Computed values

Within HSE, a neutral Ni monovacancy in 2H-silver nickel oxide (space group P6_3/mmc) (supercell of 32 atoms) (remark: doubtful: the cells may differ in a second way, such as a distortion that only some of them made, so their differences needn't come from the stated change) is found to have a highest spin magnetic moment among all atomic sites of 1.294 μB.